DFT results

At the HSE06 level, an Ir-on-Zr substitution (IrZr) in monoclinic zirconium dioxide shows a zero phonon line (electron capture at charge 0) of 2.66 eV, a relaxation energy (electron capture at charge 0) of 0.84 eV, a mean phonon energy (electron capture at charge 0) of 71 meV, a lower bound on the Huang Rhys factor (electron capture at charge 0) of 11.9, a classical barrier to nonradiative capture (electron capture at charge 0) of 0.99 eV and an emission peak if radiative (electron capture at charge 0) of 1.82 eV.
According to r²SCAN with HSE06 band edges, the Ag interstitial (Ag_i) in rutile (titania) (remark: a lower state may be missing; a charge may not be stable; the guest may have taken a host atom's site) has a zero phonon line (electron capture at charge +2) of 1.90 eV, a relaxation energy (electron capture at charge +2) of 0.69 eV, a mean phonon energy (electron capture at charge +2) of 61 meV, a lower bound on the Huang Rhys factor (electron capture at charge +2) of 11.2, a classical barrier to nonradiative capture (electron capture at charge +2) of 0.53 eV and an emission width at 300 K (electron capture at charge +2) of 0.53 eV.
At the DD-RSH-CAM level, a Nb-on-Al substitution (NbAl) in aluminum nitride shows a zero phonon line (hole capture at charge +1) of 3.27 eV, a relaxation energy (hole capture at charge +1) of 0.84 eV, a mean phonon energy (hole capture at charge +1) of 89 meV, a lower bound on the Huang Rhys factor (hole capture at charge +1) of 9.4, a classical barrier to nonradiative capture (hole capture at charge +1) of 1.77 eV and an emission peak if radiative (hole capture at charge +1) of 2.43 eV.
At the HSE06 level, a Hf-on-Ge substitution (HfGe) in alpha-germanium monoselenide (remark: a less sure level) shows a zero phonon line (hole capture at charge +1) of 0.81 eV, a relaxation energy (hole capture at charge +1) of 0.17 eV, a mean phonon energy (hole capture at charge +1) of 22 meV, a classical barrier to nonradiative capture (hole capture at charge +1) of 0.59 eV, an emission peak if radiative (hole capture at charge +1) of 0.64 eV and an emission width at 300 K (hole capture at charge +1) of 0.23 eV.